Computed values

When a sheet of WS2 is calculated with revPBE, the E_vac − E_VBM is 5.61 eV.
We ran LDA on a sheet of WSeTe (in-plane strain: -0.5%, biaxial) (remark: doubtful) and found that its E_vac − E_VBM is 5.54 eV.
We ran HSE06 on a sheet of Bi3SbTe6 (in-plane strain: -2.4%, biaxial) (remark: doubtful: the step to a band edge, which was taken from another method's bands, may not hold here) and found that its E_vac − E_VBM is 5.22 eV.
We ran r²SCAN+rVV10 on a sheet of AgBP2S6 (in-plane strain: +1.5%, biaxial) and found that its E_vac − E_VBM is 5.99 eV.